DFT results

ordered In0.5GaAl0.5BiSb (114) surface (space group Pmm2) by DFT-r2SCAN -> γ_surf 0.46 J m-2
Mg14Ti7O12N9 (space group P-3m1) by DFT-r2SCAN -> modulus of rigidity 155 GPa, E-modulus 371 GPa
Zr2Ni2InBi (space group I-42d), temperature: 300 by derived from AMSET without the carriers' screening of phonons (r2SCAN's bands fitted to HSE06's, with spin-orbit coupling), and from the phonons' Boltzmann equation (r2SCAN+rVV10) -> ZT_max (n-type, T = 900 K, κph scaled from 300 K) 1.30
4H-indium antimonide (10-10) surface (space group P63mc) by DFT-r2SCAN -> γ_surf 0.49 J m-2